DFT results

formula	symmetry	theory	remark	net spin moment [Bohr magnetons per atom]
Mn₂HgSeTe₂	P3m1	DFT-PBEsol	not the ground state	1.64
Mn₃P₄O₆F₆	I4̄3m	DFT-r2SCAN	-	0.26